Crystal, Space group, System, Method, Remark, Result
wurtzite GaN, P6₃mc, "complex formed by a Fe atom occupying a Ga lattice site and a Li atom occupying a Ga lattice site, charge -1, spin 3, about Cs symmetry, nucleus: Ga with 4 N at 1.90 to 1.98 Å, 3.15 Å from the atom with the most spin, mean of 2 alike", r²SCAN on HSE06 geometries, a state with opposed spins is lower; not HSE06's ground state, ⁶⁹Ga quadrupolar coupling constant C_Q -14.0 MHz; spin-up minus spin-down electron count in the atom's Voronoi cell 0.019 electrons
beta-Ga₂O₃, C2/m, "complex formed by a C atom occupying an O lattice site and a Fe atom occupying a Ga lattice site, charge +1, spin 2, on the Ga site with 6 O at a mean 2.00 Å and the O site with 3 Ga at a mean 1.87 Å, about Cs symmetry, nucleus: Ga with 6 O at 1.93 to 2.08 Å, 3.08 Å from the atom with the most spin, mean of 2 alike", DFT-HSE06, may be spin-contaminated, ⁶⁹Ga quadrupolar coupling constant C_Q 12.0 MHz; η_Q 0.13; spin-up minus spin-down electron count in the atom's Voronoi cell 0.003 electrons; spin-up minus spin-down s occupation in the atom's PAW sphere 0.001 electrons; p-orbital spin population in the atom's PAW sphere 0.002 electrons; d-projected spin magnetization within the atom's PAW sphere 0.001 electrons